DFT results

rev-vdW-DF2 predicts that the dissociation of adsorbed RhCl3 into adsorbed RhCl2 and Cl on H-precovered Rh(111) (11.9 H atoms per nm²) (slab area 1.01 × 10⁻¹⁴ cm² per cell) has a length of the breaking Rh-Cl bond in the transition state of 3.12 Å, a magnitude of the imaginary frequency at the transition state in the rigid-slab approximation of 84 cm⁻¹, a net charge on the adsorbate at the saddle point (Bader partitioning) of -0.71 e and a zero-point vibrational energy correction to the forward reaction barrier of -0.01 eV.